Q: What does PBEsol give for the (110) surface of ordered Si0.5Sn0.5 (Pnnm) (H-terminated 9.8 Å slab)?
A: The surface energy referenced to the bulk and molecular H2 is 0.453 J m⁻².

Task: estimate the PBEsol result for the (110) surface of Pd4WV (P4/mmm) (d_slab = 5.8 Å).
Answer: specific surface energy 2.39 J m⁻²

Task: estimate the r²SCAN result for CoTiSi (P31m).
Answer: cell parameter a 5.970 angstrom and lattice parameter c 3.705 angstrom

Task: estimate the r²SCAN result for the (100) surface of GaCuSr2O3S (P4/nmm) (d_slab = 5.8 Å).
Answer: avg. NN distance rNN 2.126 angstrom, height difference between the highest and lowest nuclei in the film 4.365 angstrom and minimum atomic pair distance r_min 1.822 angstrom

Task: estimate the HSE06 result for Ti5GeSi2 (Ama2).
Answer: density of states within about 0.4 eV of the Fermi energy 0.409 states/eV per atom

Task: estimate the N12 result for a Ga dopant on a Sn site (Ga_Sn) in Cu3Au-type SnPd3 (site fraction 1/8).
Answer: substitution energy 0.39 eV

Q: What does HISS give for the (100) surface of Rb2N3I (P4/mbm) (d_slab = 12.4 Å)?
A: The computed lowest direct bandgap is 5.400 eV.

Q: What does PBEsol give for a (010) film of Pt5In (about 8 Å thick ({110} on the underlying cubic axes), with Rh for the outermost Pt)?
A: The density of states within about 0.2 eV of the Fermi energy is 1.539 states/eV per atom, the DOS spin polarization near EF is -1.03 % and the max. atomic spin moment ms is 0.081 μ_B.